| formula | symmetry | theory | net spin moment [μB/atom] |
|---|---|---|---|
| BaCaMnO4 | Fmm2 | mBJ | 0.00 |